Computed values

Ti2RuAl (Immm) by r²SCAN → electronic density of states near the Fermi level (within about 0.2 eV) 0.835 states/eV per atom, Fermi velocity averaged over the Fermi surface 2.975 10⁵ m/s, polarization-averaged intraband plasma energy 4.176 eV, ρ × λ (directional average) 11.38 10⁻¹⁶ Ω m²
CuMo5 (Cmmm) by WC → electronic density of states near the Fermi level (within about 0.2 eV) 1.094 states/eV per atom
MgHfPtZn (F-43m), ε_biax = +1.5% in the (001) plane, all other strains zero by LDA → electronic density of states near the Fermi level (within about 0.2 eV) 0.444 states/eV per atom, Fermi velocity averaged over the Fermi surface 4.260 10⁵ m/s, strain energy 7.446 meV/atom, mean in-plane stress (negative in compression) 4.587 GPa
Mn3ZnC (Pm-3m), (110) biaxial strain, ε = -1.2% by GGA-PBEsol → electronic density of states near the Fermi level (within about 0.2 eV) 0.990 states/eV per atom, spin polarization ratio near the Fermi energy -33.12 %, largest local magnetic moment (spin contribution) 1.673 μB, strain energy 2.718 meV/atom, mean in-plane stress (negative in compression) -3.479 GPa [measured: unstrained Mn3ZnC (cubic, Pm-3m): ordered moment = 1.6 μB (for Mn, ferromagnetic cubic phase, between 233 K and 380 K)]
BaCaZn2Cd2 (P-3m1) by r²SCAN → electronic density of states near the Fermi level (within about 0.2 eV) 0.792 states/eV per atom
VO2 (P6_3/mmc) by r2SCAN+D3(BJ)+SOC → electronic density of states near the Fermi level (within about 0.2 eV) 0.412 states/eV per atom, largest local magnetic moment (spin contribution) 0.794 μB, highest atom-resolved orbital moment mL in absolute value 0.014 μB
Pd4AuIn (C2/m), at 6 GPa by WC → electronic density of states near the Fermi level (within about 0.2 eV) 0.472 states/eV per atom
WMo2Ta (P4/mmm), fixed WMo2Cr cell by v2-sregTM → electronic density of states near the Fermi level (within about 0.2 eV) 0.432 states/eV per atom, Fermi velocity averaged over the Fermi surface 7.866 10⁵ m/s